r²SCAN run on Al3Ag2(001) (C2/m), 10.0 Å thick film finished: work function = 4.23 eV
PBEsol run on Ir2TaZrSi2(100) (Pmn2_1), 7.7 Å thick film finished: work function = 4.62 eV
PBE run on cobalt monosilicide, thin film exposing the (001) face, slab thickness of about 9 Å finished: work function = 4.43 eV
PBEsol run on PdNi, thin film exposing the (110) face, ≈8-Å-thick layer, film plane {100} in the underlying cubic frame, outermost Ni exchanged for Cu finished: work function = 5.01 eV
PBE run on hcp gold(10-10) (P6_3/mmc), 20.2 Å thick film finished: work function = 5.22 eV [expt.: Au (phase not stated): work function = 5.1 eV (clean surface in vacuum)]
PBEsol run on NiHf4P(101) (P4/mcc), 8.0 Å thick film finished: work function = 3.67 eV
WC run on Rh2LaAs2(100) (P4/nmm), 8.7 Å thick film finished: work function = 3.85 eV
PBE run on pyrite-type PtP2 (Pa-3), (001) surface, 8.6 Å film finished: work function = 5.21 eV
PBE run on CuCo(11-20) (P-6m2), 6.1 Å thick film finished: work function = 4.15 eV
PBEsol run on ZnPdMgCa2(100) (Imm2), 4.4 Å thick film finished: work function = 2.91 eV
PBE run on CrPtSb2(10-10) (P-3m1), 7.1 Å thick film finished: work function = 4.65 eV
PBE run on Bi, (11-20) film, about 9 Å thick, with Ge for the outermost Bi finished: work function = 4.33 eV